DFT results

[r2SCAN ΔSCF on r2SCAN+rVV10 geometries] OH/H-terminated Si(100)-(2×1) (one of each per dimer, all OH on the same side of the dimer row), Cl atom (in Cl2HSi; bonded to Si; one of 2 alike) of reacted SiHCl3 (split into Cl2H2OSi (with OH from the slab, with no bond to the surface) and Cl (on Si)), adsorbed at a surface density of 0.85 × 10¹⁴ per cm² (remark: its lab check passed, but had no case like this; other products may be lower): BE(Cl 2p3/2) relative to E_vac of the surface prior to adsorption (single-line experimental calibration) = 204.64 eV
[RPBE ΔSCF on r2SCAN+rVV10 geometries] Ru(0001)-(2×2) with 0.25 ML of O in hcp sites, Cl atom (in Cl3Ti; bonded to Ti) of the adsorbed product of the step TiCl4 → TiCl3* + Cl*, adsorbed at a surface density of 0.99 × 10¹⁴ per cm² (remark: its lab check passed, but had no case like this; the product may have lower forms): Cl 2p3/2 binding energy (referenced to the Fermi level, calibrated to one measured line) = 198.14 eV